Calculations on one impact of a neutral 50 eV Ar atom on chlorinated monoclinic HfO2(-111), with 2.3 terminal Cl and 6.9 bridging Cl per nm² (incident along the normal, aimed at a point 0.1 Å from the highest Hf atom, on a line that passes 0.10 Å from Hf at the top and 1.27 Å from O 1.5 Å below the top, slab at 0 K) with r²SCAN molecular dynamics (remark: one trajectory, not a mean) yield a largest depth attained by Ar along the inward normal from the uppermost host atom (negative above it) of -1.30 angstrom, a closest-approach distance r$_{min}$ of the projectile to any chlorine atom of 2.14 angstrom, a closest-approach distance r$_{min}$ of the projectile to any hafnium atom of 1.41 angstrom, a closest-approach distance r$_{min}$ of the projectile to any oxygen atom of 2.38 angstrom, a largest kinetic energy acquired by a recoiling O atom of the target of 3.01 eV and a largest kinetic energy acquired by a recoiling Hf atom of the target of 21.40 eV. Calculations on an O atom (bonded to 4 Ga; 3.78 Å from the defect) at an O vacancy holding two H (charge +2; as one H on metal and a hydroxyl; the missing O was bonded to 3 Ga; nearest metals Ga at 1.8 Å, Ga at 2.0 Å, Ga at 2.2 Å, Ga at 3.1 Å and Zn at 3.6 Å) in amorphous Ga-Zn oxide (Ga:Zn = 5:1) with r2SCAN (remark: such values missed their lab check; a learned potential made the glass) yield a ¹⁷O C_Q of 1.80 MHz and an asymmetry parameter η of the electric field gradient tensor of 0.82. Calculations on gaseous Pd(OAc)2 (name: bis(acetato)palladium) with G0W0@ωB97X-D3(BJ)//ωB97X-D3(BJ) (remark: not checked against measurements) yield an E$_B$ of occupied level 13 (numbered from the HOMO, degenerate levels grouped) of 16.5 eV, an E$_B$ of occupied level 14 (numbered from the HOMO, degenerate levels grouped) of 16.9 eV, an E$_B$ of occupied level 15 (numbered from the HOMO, degenerate levels grouped) of 18.7 eV, an E$_B$ of occupied level 16 (numbered from the HOMO, degenerate levels grouped) of 24.5 eV, an E$_B$ of occupied level 17 (numbered from the HOMO, degenerate levels grouped) of 30.4 eV and an E$_B$ of occupied level 18 (numbered from the HOMO, degenerate levels grouped) of 33.6 eV. With r²SCAN+rVV10, we obtain for the band of the N-C stretch of CH2 bonded to C and N (mixed with the N-C stretch of CH3 bonded to N; the higher in wavenumber of 2 such; one mode per cell) at the reacting site after the step Ge-H* + Hf(NEtMe)4 → Ge-NEtMe* + HfH(NEtMe)3 on Ge(100)-(2×1), with one H on each dimer atom (1.3 nm² cell) (remark: the product may have lower forms) an average interatomic distance in the bonds that stretch of 1.460 angstrom, a Cartesian interatomic force constant along the bond of 18.3 eV/Å² and a participation of the named motion in the band of 39 %. With rev-vdW-DF2, we obtain for CoH(PF3)4 adsorbed on Co/Si-terminated CoSi(100) precovered with 20.5 Co per nm² (1.56 nm² cell) (remark: this method missed its lab check on clean surfaces; it may split as it lands) an E$_{ads}$ (negative if bound) of -0.80 eV. Calculations on a Cu dopant on an In site in cubic InP (F$\bar{4}$3m, No. 216) (total magnetic moment 2 μB for q = 0 and 1 μB for q = -1) with DD-r²SCAN (remark: such values missed their lab check) yield a photoluminescence linewidth at 0 K for recombination of a conduction-band electron with the defect in charge state 0 of 0.11 eV and a PL FWHM (0 K, hole capture, initial charge -1) of 0.10 eV. Calculations on an O atom (neighbours In at 2.05 Å (which has 3 O), In at 2.10 Å (6 O), In at 2.19 Å (6 O); 3.58 Å from the defect) at an O vacancy with one H 2.7 Å away (charge 0; as H on metal; the missing O was bonded to 2 In and 2 Zn; the metals nearest to the vacant site are In at 2.0 Å, Zn at 2.0 Å, In at 2.2 Å, Zn at 2.7 Å and Ga at 3.6 Å) in amorphous InGaZnO_x (In/Ga/Zn molar ratio 5/1/6) with HSE06 on r²SCAN geometries (remark: a learned potential made the glass; this form is never the stable one in HSE06) yield a s-like net spin within the atom's PAW radius of 0.005 electrons and a spin-up minus spin-down p occupancy of the atom's PAW sphere of 0.066 electrons. Calculations on an In atom (bonded to 7 O at 2.17 to 2.39 Å) in amorphous InGaO_x (In/Ga = 2/1) (quenched structure 5, no defects) with r2SCAN (remark: such values missed their lab check, which had only other elements; a learned potential made the glass) yield a quadrupole coupling constant C_Q of ¹¹⁵In of 136 MHz and an asymmetry parameter η of the electric field gradient tensor of 0.51.